Computed values

crystal; case; functional; remark; result
gaseous Y(NH2)(OiPr)2; name: amidodiisopropoxoyttrium; ωB97M-V without VV10//ωB97X-D3(BJ); -; permanent dipole moment 0.39 D
gaseous Pt(SiHClCH3)(CH3)(CO)2; -; ωB97X-D3(BJ); -; total dipole moment 3.52 D
gaseous CuTi2(OiPr)9Cl; derived from the crystal (space group P1̄, 2 formula units per primitive cell); rev-vdW-DF2; -; "permanent dipole moment 6.29 D; mean r(Cu–Cl) 2.171 Å; mean r(Ti–O) 1.992 Å; mean r(Cu–O) 2.115 Å; mean bridged Cu-Ti distance 2.970 Å; mean bridged Ti-Ti distance 3.061 Å"
gaseous Sn(S2CNEt2)4; derived from the crystal (space group C2/c, 2 formula units per primitive cell); rev-vdW-DF2; -; "permanent dipole moment 3.94 D; lowest harmonic vibrational frequency 13 cm^-1; mean r(Sn–S) 2.579 Å"
gaseous PtH3F3; -; ωB97X-D3(BJ); a species has a lower, rearranged form; total dipole moment 3.68 D
gaseous Rh(CH3C(O)O)(CO)4; -; ωB97X-D3(BJ); -; total dipole moment 2.75 D
gaseous W(OH)Cl4F; -; ωB97X-D3(BJ); -; total dipole moment 3.12 D
gaseous IrCl2F4; -; ωB97X-D3(BJ); -; total dipole moment 2.54 D